Simulation summary

| crystal | space group | system | method | remark | ionization energy [eV] |
|---|---|---|---|---|---|
| ordered In₀.₅Ga₀.₅S | - | Ge_Ga in a sheet, 11.1% Ge | DFT-HSE06 | doubtful | 5.2 |
| ordered Cd₀.₂Zn₀.₈Se | I4̄m2 | (100) facet, 6.1 Å film | vdW-DF-cx | - | 5.5 |
| Hf₂ZrSe₆ | R3̄ | two-dimensional (2D) nanosheet, 2 layers | PBE+D3(BJ) | - | 5.5 |
| CaBiS₂F | - | two-dimensional (2D) nanosheet | DFT (LDA) | - | 5.4 |